DFT results

Within r2SCAN, Ni substituting for Pt in Zr$_{3}$Pt$_{2}$AuAl$_{3}$ (#157) (1 in 6) is found to have a ΔE$_{sub}$ of 1.5 eV. Within HSE06, Pd$_{3}$Cu$_{3}$Sn$_{2}$ (#47) is found to have an atomic volume of 15 Å3/atom.